[r2SCAN] Al2YLa9N5 (space group P4/mmm): magnetic moment = 0.00 μB/atom